{"formula": "Co4AgSe8 (cobalt silver selenide)", "sg": "#119", "case": "neutral Se vacancy defect (3-fold site), 26-atom cell", "xc": "r2SCAN", "density of electronic states g(E) within roughly 0.4 eV on either side of the Fermi level [states/eV per atom]": 0.553}
{"formula": "BaSr3Pd2Ag6Ga8", "sg": "Fmm2", "xc": "PBEsol", "density of electronic states g(E) within roughly 0.4 eV on either side of the Fermi level [states/eV per atom]": 0.522}